First-principles data

| Formula | Symmetry | Case | Functional | Result |
|---|---|---|---|---|
| In2GaAlO6 | P-6m2 | neutral O vacancy (next to 1 Ga and 3 In), 30-atom cell, from the pure elements | DFT-PBE | defect formation energy 4.19 eV |
| wurtzite AlN | P63mc, No. 186 | neutral nitrogen vacancy (V_N), 36-atom supercell at -0.5% (0001) epitaxial strain | DFT-PBEsol | total spin magnetic moment of the cell 0.999 Bohr magnetons; largest single-site spin moment (m_max) 0.075 Bohr magnetons |